Computed values

formula  symmetry  theory  result
Ag2P2Sr  I4/mmm, #139  r2SCAN  mean imaginary part of the interband dielectric function from 800 to 2500 nm 10
As2F12Zn  P-1, #2  r²SCAN+rVV10 shifted to the HSE06 gap  refractive index n (λ → ∞) 1.47; high-frequency dielectric constant ε∞ 2.18; n(589 nm) 1.48; birefringence in the long-wavelength limit 0.003; Δn at 589 nm 0.003; Abbe number 88